the exchange reaction InF3(g) + SiCl4(g) → InClF2(g) + SiCl3F(g) was studied in ωB97X-D3(BJ), where its In–Cl internuclear separation for the new bond in the first-listed product equals 2.27 Å, its In–Cl Mayer bond order in the first product (new bond) equals 1.09, its Hirshfeld charge q(In) in the first product equals 0.87 e, its length of the newly formed Si–F bond in the second product equals 1.58 Å, its Mayer bond order (MBO) of the newly formed Si–F bond in the second product equals 1.18 and its Hirshfeld charge at the Si center of the second product equals 0.42 e.

Within DFT (r2SCAN), the 13 O atoms (those within 4 Å of the defect) at an O vacancy holding one H (charge -1; as H on metal; the missing O was bonded to 2 In and 1 Ga; nearest metals In at 1.9 Å, In at 2.1 Å, Ga at 2.4 Å, Ga at 3.3 Å and Ga at 3.4 Å) in amorphous multicomponent oxide with In, Ga and Zn cations in a mole ratio of 3:2:1 (remark: not checked against measurements; a learned potential made the glass; it may ionize in a larger cell; metals trap two of the electrons, and in HSE06 such forms are almost never as stable as charge +1; without the cell's charged background, about 0.2 eV higher per unit of positive charge) is found to have a mean initial-state ΔEB(O 1s) relative to the same atoms with no defect of -0.19 eV.

C on O's site next to Y on Hf's site in HfO2 (Pca21) (charge 0, spin 1/2, on the O site with 4 Hf at a mean 2.18 Å, about C1 symmetry, nucleus: O with 3 Hf at 2.04 to 2.14 Å, 2.68 Å from the atom with the most spin) was studied in hybrid DFT (HSE06) (remark: the electron may be partly the host's own), where its principal component of A(¹⁷O) with the smallest absolute value equals -6.71 MHz, its intermediate-magnitude principal value of the ¹⁷O hyperfine tensor equals -6.81 MHz, its largest-magnitude principal value of the ¹⁷O hyperfine tensor equals -23.3 MHz and its core-polarisation term of the isotropic ¹⁷O HFCC equals 4.20 MHz.

the reaction CH3OH* → CH3O* + H* on Ir(111) precovered with 2.5 Me-amd per nm² (1.61 nm² cell, Me-amd: N,N'-dimethylacetamidinate) was studied in harmonic transition-state theory on r2SCAN+rVV10//rev-vdW-DF2 (remark: the same calculation in rev-vdW-DF2 missed its lab check on clean surfaces' barriers; any barrier to entering the layer is left out), where its common logarithm of the reaction probability per surface collision from the gas phase at 300 °C, layer blocking not included equals -1.9.